First-principles data

When CaMg₆La (P6̄m2, hexagonal) is calculated with DFT (PBEsol) (remark: without LO-TO splitting), the maximum zone-center phonon frequency (no LO-TO splitting) is 225 1/cm. When Mn₅MoSi₂ (P4̄m2, tetragonal) is calculated with PET-OMat-S (machine-learned potential) (remark: without LO-TO splitting), the maximum zone-center phonon frequency (no LO-TO splitting) is 416 1/cm. When ScHf₂In₃ (Cmmm, orthorhombic) is calculated with PET-MAD-S 1.6 (machine-learned potential) (remark: without LO-TO splitting), the maximum zone-center phonon frequency (no LO-TO splitting) is 217 1/cm. When PbMoF₆ (Fm3̄m, cubic) is calculated with PET-OMat-S (machine-learned potential) (remark: without LO-TO splitting), the maximum zone-center phonon frequency (no LO-TO splitting) is 570 1/cm. We ran hybrid DFT (HSE06) on RuIr₂Si₂ (P3̄m1, trigonal) (remark: without LO-TO splitting) and found that its maximum zone-center phonon frequency (no LO-TO splitting) is 387 1/cm. When Sc3ZnS (Cmcm) is calculated with MACE-MPA-0 (machine-learned potential) (remark: without LO-TO splitting), the maximum zone-center phonon frequency (no LO-TO splitting) is 350 1/cm. When InMnGe (P4/nmm, tetragonal) is calculated with DFT (PBEsol) (remark: without LO-TO splitting), the maximum zone-center phonon frequency (no LO-TO splitting) is 245 1/cm. We ran DFT (LDA) on CaO4 (P2/m) (remark: without LO-TO splitting) and found that its maximum zone-center phonon frequency (no LO-TO splitting) is 1412 1/cm. We ran PET-OMat-S (machine-learned potential) on NbCo₄Mo₅ (P4/mmm, tetragonal) (remark: doubtful: it relaxed to a cell whose proportions differ from the given one's by over 8%; without LO-TO splitting) and found that its maximum zone-center phonon frequency (no LO-TO splitting) is 233 1/cm. When Pb₄Ga₄GeS₁₂ (P4̄2₁c, tetragonal) ((001) biaxial strain, ε∥ = +3.6%, ε⊥ = 0) is calculated with PET-OMAD-S (machine-learned potential) (remark: without LO-TO splitting), the maximum zone-center phonon frequency (no LO-TO splitting) is 373 1/cm. When AuAlTe₂ (I4̄2d, tetragonal) is calculated with DFT (LDA) (remark: without LO-TO splitting), the maximum zone-center phonon frequency (no LO-TO splitting) is 322 1/cm. We ran DFT (PBEsol) on Au₃AsSe₄ (P4̄3m, cubic) (remark: without LO-TO splitting) and found that its maximum zone-center phonon frequency (no LO-TO splitting) is 185 1/cm. We ran r²SCAN+D3(BJ) on CClF₃ (Cmc2₁, orthorhombic) (at p = 4 GPa) (remark: without LO-TO splitting) and found that its maximum zone-center phonon frequency (no LO-TO splitting) is 1171 1/cm. We ran HSEsol on CdPd2Zn (Fm-3m) (remark: without LO-TO splitting) and found that its maximum zone-center phonon frequency (no LO-TO splitting) is 188 1/cm. When Au₅Ge (C2/m, monoclinic) is calculated with PET-MAD-S 1.6 (machine-learned potential) (remark: doubtful; without LO-TO splitting), the maximum zone-center phonon frequency (no LO-TO splitting) is 127 1/cm. We ran DFT (PBEsol) on TaCoGa₂ (Cmcm, orthorhombic) (remark: without LO-TO splitting) and found that its maximum zone-center phonon frequency (no LO-TO splitting) is 292 1/cm. We ran WC on PbLiSeF (P4/nmm, tetragonal) (remark: without LO-TO splitting) and found that its maximum zone-center phonon frequency (no LO-TO splitting) is 405 1/cm. We ran DFT (PBEsol) on Cu₄CdSnS₆ (P2/m, monoclinic) (remark: without LO-TO splitting) and found that its maximum zone-center phonon frequency (no LO-TO splitting) is 287 1/cm. We ran CHGNet 0.3.0 (machine-learned potential) on AgZnNbO₄ (I4̄, tetragonal) (remark: without LO-TO splitting) and found that its maximum zone-center phonon frequency (no LO-TO splitting) is 782 1/cm. We ran SevenNet-0 (machine-learned potential) on CsRb₂RhO₄ (I4̄m2, tetragonal) (remark: without LO-TO splitting) and found that its maximum zone-center phonon frequency (no LO-TO splitting) is 631 1/cm. When K2SrPbSi2O7 (P3) is calculated with SevenNet-0 (machine-learned potential) (remark: without LO-TO splitting), the maximum zone-center phonon frequency (no LO-TO splitting) is 919 1/cm. When Ba2ZnB2O6 (R-3m) is calculated with DFT (PBEsol) (remark: without LO-TO splitting), the maximum zone-center phonon frequency (no LO-TO splitting) is 1196 1/cm. We ran DFT (PBEsol) on Ta4Ru2NiAl9 (P4mm) (remark: without LO-TO splitting) and found that its maximum zone-center phonon frequency (no LO-TO splitting) is 383 1/cm. We ran PET-OMAD-S (machine-learned potential) on In₅PAs₄ (R3̄m, rhombohedral) (remark: without LO-TO splitting) and found that its maximum zone-center phonon frequency (no LO-TO splitting) is 189 1/cm.